According to SevenNet-0+D3(BJ) (machine-learned potential), Cu2ScGaO4 (space group P-3m1) has a polycrystalline shear modulus in the Voigt-Reuss-Hill approximation of 36.11 GPa, a Young's modulus (Voigt–Reuss–Hill average) of 99.65 GPa, a single-crystal elastic constant C11 of 179.5 GPa, a single-crystal elastic constant C12 of 79.63 GPa, a single-crystal elastic constant C13 of 101.0 GPa and a single-crystal elastic constant C33 of 417.0 GPa.